Simulation summary

Q: What does hybrid DFT (HSE06) give for a (100) slab of RhRu$_5$Ta$_6$ (C2/m, monoclinic) (18.7-Å-thick slab) (remark: doubtful: it includes the strain energy of another functional's geometry)?
A: The surface formation energy is 3.17 J/m2.

Q: What does r²SCAN+D4 give for Sb substituting for Te in Zn4Se3Te (Pmm2) (1 in 4)?
A: The ΔE$_{sub}$ is 1.64 eV.

Task: estimate the PET-MAD-S 1.6 (machine-learned potential) result for Ti$_4$Sb$_4$TeSe$_3$ (C2, monoclinic).
Answer: ω$_{max}$(Γ) of the simulation cell 281.4 1/cm and mixing energy relative to TiSbTe and TiSbSe in the Immm structure 10.44 meV per atom

Task: estimate the DFT (PBEsol) result for the point defect Cu_i× in tetragonal Cl5Cs2OTa (I4mm) (vs. pure elements, 36 atoms/cell).
Answer: formation energy 1.77 eV

Q: What does DFT (r2SCAN) give for a (11$\bar{2}$0) slab of Bi$_2$AlGa (R3m, rhombohedral) (9.0-Å-thick slab)?
A: The surface formation energy is 0.43 J/m2.

Task: estimate the r²SCAN+SOC result for a substitutional K impurity at the Ca site in AuScCaSe$_3$ (P2$_1$/m, monoclinic) (substitution level 1/4).
Answer: ΔE$_{sub}$ 1.70 eV

Task: estimate the HISS result for a (100) slab of Mo$_4$Nb (I4/m, tetragonal) (7.1-Å-thick slab).
Answer: calculated band gap 0.00 eV

Task: estimate the DFT (r2SCAN) result for YScSb2 (P-3m1).
Answer: heat of formation -1.23 eV/atom